Simulation summary

KFe2S3 (Cmcm) by GGA-PBEsol (remark: doubtful) => density of states within about 0.4 eV of the Fermi energy 0.601 states/eV per atom